Simulation summary

triclinic C3 Ga1 Ge8 Sn6 (P1), middle pair by GGA-PBEsol (remark: doubtful) → energy of the pair relative to the two isolated defects -0.007 eV
tetragonal Al8 Ni7 Rh1 (I4/mmm), small pair separation by HSE06 (remark: doubtful: it includes the strain energy of another functional's geometry) → energy of the pair relative to the two isolated defects 0.023 eV
As1 Ge9 S9 Se8, nanosheet, middle pair by GGA-PBEsol (remark: doubtful: the cells may differ in a second way, such as a distortion that only some of them made, so their differences needn't come from the stated change) → energy of the pair relative to the two isolated defects -0.599 eV
triclinic Ge9 Ru6 Si1 Y4 (P1̄), small pair separation by GGA-PBEsol → energy of the pair relative to the two isolated defects -0.004 eV
monoclinic Co4 Ti1 Zr7 (C2/m), small pair separation by EAM (force field) (remark: doubtful: it relaxed to a cell whose proportions differ from the given one's by over 8%) → energy of the pair relative to the two isolated defects 0.073 eV
triclinic Ag4 Sr9 Y1 Zn2 (P1), small pair separation by GGA-PBEsol (remark: doubtful: the reference from which the result counts may be unsound) → energy of the pair relative to the two isolated defects -0.278 eV
triclinic O12 Ru1 Y7 (P1), small pair separation by CHGNet 0.3.0 (machine-learned potential) (remark: doubtful: the cells may differ in a second way, such as a distortion that only some of them made, so their differences needn't come from the stated change) → energy of the pair relative to the two isolated defects 0.247 eV
orthorhombic Al8 Ni7 Si1 (Cmmm), middle pair by HSE06 (remark: doubtful: it includes the strain energy of another functional's geometry) → energy of the pair relative to the two isolated defects 0.354 eV
rhombohedral C9 Nb16 Y2 (R3m), distant pair by HSE06 (remark: doubtful: it includes the strain energy of another functional's geometry) → energy of the pair relative to the two isolated defects -0.200 eV
monoclinic Ba1 O7 Rh4 S1 (Cm), middle pair by r²SCAN (remark: doubtful: the cells may differ in a second way, such as a distortion that only some of them made, so their differences needn't come from the stated change) → energy of the pair relative to the two isolated defects 0.263 eV
monoclinic Ga19 N9 P12 Pb2 (Cm), middle pair by r²SCAN (remark: doubtful: the cells may differ in a second way, such as a distortion that only some of them made, so their differences needn't come from the stated change) → energy of the pair relative to the two isolated defects -0.389 eV
Ta4CrMo5C4N6 (P3m1), close pair by GGA-PBEsol (remark: doubtful: the cells may differ in a second way, such as a distortion that only some of them made, so their differences needn't come from the stated change) → energy of the pair relative to the two isolated defects -0.130 eV
Mg3Nb2O7F (Cm), middle pair by r²SCAN (remark: doubtful: it includes the strain energy of another functional's geometry) → energy of the pair relative to the two isolated defects -1.828 eV
orthorhombic Al7 La4 Ni1 Pd6 Pt2 (Amm2), middle pair by r2SCAN+SOC (remark: doubtful: it includes the strain energy of another functional's geometry) → energy of the pair relative to the two isolated defects -0.036 eV
monoclinic Ba3 Mn3 S1 Se8 Zn3 (Cm), distant pair by LDA (remark: not the ground state; doubtful: it includes the strain energy of another functional's geometry) → energy of the pair relative to the two isolated defects -0.182 eV
triclinic Br3 F3 In1 O3 Sn5 (P1), middle pair by HSE06 (remark: doubtful: it includes the strain energy of another functional's geometry) → energy of the pair relative to the two isolated defects -0.813 eV
Ca3Ta3WN7Cl (Cm), close pair by PET-OMat-S (machine-learned potential) (remark: doubtful: the cells may differ in a second way, such as a distortion that only some of them made, so their differences needn't come from the stated change) → energy of the pair relative to the two isolated defects -2.748 eV
triclinic Ag3 Bi8 Cd1 S15 (P1), middle pair by CHGNet 0.3.0 (machine-learned potential) → energy of the pair relative to the two isolated defects 0.045 eV
cubic Al7 Co1 Ir8 (Fd3̄m), distant pair by GGA-PBEsol (remark: doubtful) → energy of the pair relative to the two isolated defects 0.091 eV
orthorhombic C27 Nb2 Si25 (Imm2), small pair separation by GGA-PBEsol → energy of the pair relative to the two isolated defects -0.462 eV
La3Y6In9Bi2Te16 (P1), far pair by r²SCAN (remark: doubtful) → energy of the pair relative to the two isolated defects 0.106 eV
triclinic F16 Rb6 S2 Zr3 (P1), middle pair by GGA-PBEsol → energy of the pair relative to the two isolated defects -3.297 eV
Au2SiSb5Se6 (Cm), far pair by BEEF-vdW (remark: doubtful: it includes the strain energy of another functional's geometry) → energy of the pair relative to the two isolated defects 0.124 eV
monoclinic Al11 Mn6 Tl1 (C2/m), small pair separation by HSE06 (remark: not the ground state; doubtful: it includes the strain energy of another functional's geometry) → energy of the pair relative to the two isolated defects -0.285 eV
orthorhombic Hg8 Ta1 Zr7 (Fmmm), small pair separation by PET-OMat-S (machine-learned potential) → energy of the pair relative to the two isolated defects -0.046 eV
triclinic As5 Ga8 Sb2 Se1 (P1), small pair separation by r2SCAN+D3(BJ)-ATM (remark: doubtful: it includes the strain energy of another functional's geometry) → energy of the pair relative to the two isolated defects 0.167 eV
monoclinic Ag9 Au2 Pt16 (Cm), middle pair by PET-OMat-S (machine-learned potential) → energy of the pair relative to the two isolated defects 0.001 eV
triclinic Al3 B4 C1 Ga1 N7 (P1), small pair separation by GGA-PBEsol (remark: doubtful: the cells may differ in a second way, such as a distortion that only some of them made, so their differences needn't come from the stated change) → energy of the pair relative to the two isolated defects -2.643 eV
triclinic C2 Ge5 P1 Si6 Sn2 (P1), small pair separation by mBEEF (remark: doubtful: it includes the strain energy of another functional's geometry) → energy of the pair relative to the two isolated defects 0.141 eV
triclinic Cu4 Hg2 I1 Sn2 Te7 (P1), small pair separation by GGA-PBEsol → energy of the pair relative to the two isolated defects -0.086 eV
monoclinic Al4 Ir7 Ru1 Ti4 (C2/m), small pair separation by SOGGA (remark: doubtful: it includes the strain energy of another functional's geometry) → energy of the pair relative to the two isolated defects 0.016 eV
monoclinic Hf9 S16 Se2 (C2/m), small pair separation by PET-OMat-S (machine-learned potential) (remark: doubtful: it includes the strain energy of another functional's geometry) → energy of the pair relative to the two isolated defects 0.009 eV